Simulation summary

## step Al(N(CH₃)₃)* → Al* + N(CH₃)₃* on the (111) face of Al₃Sc, Al/Sc-terminated
harmonic transition-state theory on r2SCAN+rVV10//rev-vdW-DF2 results
remark: the same calculation in rev-vdW-DF2 missed its lab check on barriers
base-10 logarithm of the forward reaction rate constant in s⁻¹ at 200 °C: 5.1
base-10 logarithm of the forward reaction rate constant in s⁻¹ at 300 °C: 6.6
base-10 logarithm of the forward reaction rate constant in s⁻¹ at 400 °C: 7.7
log10 of the site-normalized backward rate constant in s⁻¹ at unit coverages, 300 °C: 7.9

## conversion of Ir(CH₂CHCH₂)₂* + H* into Ir(CH₂CHCH₂)* + CH₃CHCH₂* on the Si-terminated IrSi(011) slab (bulk cell with b < a < c)
harmonic transition-state theory on r2SCAN+rVV10//rev-vdW-DF2 results
remark: the same calculation in rev-vdW-DF2 missed its lab check on barriers; the saddle is only one stage's, and another may be higher; DFT didn't follow the whole path
200 °C forward rate constant per site at unit coverages, log10(k/s⁻¹): -0.1
300 °C forward rate constant per site at unit coverages, log10(k/s⁻¹): 2.5
400 °C forward rate constant per site at unit coverages, log10(k/s⁻¹): 4.3
log10 of the site-normalized backward rate constant in s⁻¹ at unit coverages, 300 °C: -0.8

## surface step CH₂CHCHO* + O* → CH₂CHCO* + OH* on the (0001) face of ruthenium
harmonic transition-state theory on rev-vdW-DF2 results
remark: this method missed its lab check on barriers
200 °C forward rate constant per site at unit coverages, log10(k/s⁻¹): -1.1
300 °C forward rate constant per site at unit coverages, log10(k/s⁻¹): 1.4
400 °C forward rate constant per site at unit coverages, log10(k/s⁻¹): 3.1
log10 of the site-normalized backward rate constant in s⁻¹ at unit coverages, 300 °C: 4.4

## formation of cyclo[CH(Si)CHCHCHCH]* and H* from cyclo[CH(SiH)CHCHCHCH]* on the Si termination of tetragonal MoSi₂(112)
harmonic transition-state theory on rev-vdW-DF2 results
remark: this method missed its lab check on barriers; the surface itself rearranges; the barrier may be too low, as DFT didn't follow the whole path
base-10 logarithm of the forward reaction rate constant in s⁻¹ at 200 °C: 5.8
base-10 logarithm of the forward reaction rate constant in s⁻¹ at 300 °C: 7.3
base-10 logarithm of the forward reaction rate constant in s⁻¹ at 400 °C: 8.3
log10 of the site-normalized backward rate constant in s⁻¹ at unit coverages, 300 °C: 5.3

## the reaction cyclo[CCHCH(O)CHCH]* → cyclo[CCCH(O)CHCH]* + H* on Mo(321)
harmonic transition-state theory on RPBE//rev-vdW-DF2 results
base-10 logarithm of the forward reaction rate constant in s⁻¹ at 200 °C: 12.5
base-10 logarithm of the forward reaction rate constant in s⁻¹ at 300 °C: 12.7
base-10 logarithm of the forward reaction rate constant in s⁻¹ at 400 °C: 12.8
log10 of the site-normalized backward rate constant in s⁻¹ at unit coverages, 300 °C: 2.9

## BH₂* → BH* + H* on Rh(111)
harmonic transition-state theory on rev-vdW-DF2 results
remark: this method missed its lab check on barriers
base-10 logarithm of the forward reaction rate constant in s⁻¹ at 200 °C: 13.0
base-10 logarithm of the forward reaction rate constant in s⁻¹ at 300 °C: 13.1
base-10 logarithm of the forward reaction rate constant in s⁻¹ at 400 °C: 13.1
log10 of the site-normalized backward rate constant in s⁻¹ at unit coverages, 300 °C: 11.3

## the reaction TiBr4* + Si* → TiBr3* + SiBr* on Si-terminated C54-TiSi2(111) precovered with 8.8 Si per nm², 1.36 nm² cell
harmonic transition-state theory on RPBE//rev-vdW-DF2 results
remark: may be too fast, as any rise to the separated fragments isn't counted
200 °C forward rate constant per site at unit coverages, log10(k/s⁻¹): 1.1
300 °C forward rate constant per site at unit coverages, log10(k/s⁻¹): 3.0
400 °C forward rate constant per site at unit coverages, log10(k/s⁻¹): 4.4

## Ta(NH)Cl₄* decomposition to TaCl₄* and NH* over the N-terminated (10-11) facet of epsilon-TaN
harmonic transition-state theory on optB88-vdW//rev-vdW-DF2 results
remark: the same calculation in rev-vdW-DF2 missed its lab check on barriers; a bond is so stretched that an adsorbate may be little more than its pieces; the barrier may be far too high, as the path may not begin at the reactant's lowest pose
base-10 logarithm of the forward reaction rate constant in s⁻¹ at 200 °C: -2.9
base-10 logarithm of the forward reaction rate constant in s⁻¹ at 300 °C: -0.2
base-10 logarithm of the forward reaction rate constant in s⁻¹ at 400 °C: 1.6